Relaxed structures from a DFT study of the aqueous cleavage of the Zr-O bond of ZrF3-OZr(OH)3 (a cluster model of ZrO2) by F⁻; 3 further explicit waters

They can include metastable forms and fragments. Learned potentials proposed many of the starting structures.

The reactants' complex (4 F, 9 H, 7 O and 2 Zr atoms, charge -1, singlet), relaxed in B3LYP-D4 in a continuum of water:
22
pbc="F F F"
O 2.384 -2.098 0.949
Zr 1.693 -0.602 -0.208
O 1.513 0.788 1.32
O -0.993 0.315 1.867
O -0.161 -1.161 -0.501
Zr -1.967 -1.064 0.349
F -1.742 -2.616 1.58
F -3.605 -0.402 1.357
F -3.022 -2.081 -0.997
F -0.647 2.549 -1.013
O 3.019 -1.022 -1.694
O 1.443 1.306 -1.444
O -2.328 0.783 -0.876
H 3.274 -2.465 1.031
H 2.085 0.731 2.099
H -0.027 0.595 1.743
H 3.272 -0.417 -2.405
H -1.622 1.549 -0.933
H 1.525 1.208 -2.405
H 0.587 1.851 -1.273
H -1.479 1.052 2.266
H -3.201 1.2 -0.811
